Gd2Ag2SeS3 in Cm, 155Gd Mössbauer spectrum; r2SCAN; ⟨δ⟩ relative to the SmPd3 source: 0.53 mm/s
tetragonal Y5Al in P4/mmm; r2SCAN; ωp: 2.58 eV; vF,rms: 3.23 ×10⁵ m/s; product of resistivity and mean free path: 25.4 ×10⁻¹⁶ Ω m²; smallest principal plasma frequency: 0.95 eV; maximum plasma frequency: 3.09 eV; ρλ product along the best axis: 17.8 ×10⁻¹⁶ Ω m²
tetragonal LaCuAl5 in P4/mmm; r2SCAN; Al 3p PDOS per atom integrated over occupied states: 2.0; normalized first moment of the occupied Al 3p projected density of states about EF: -3.40 eV
tetragonal KAu3In4 in P4/mmm; r2SCAN; average K Bader charge: 0.77 e; average Au Bader charge: -0.94 e; average In Bader charge: 0.51 e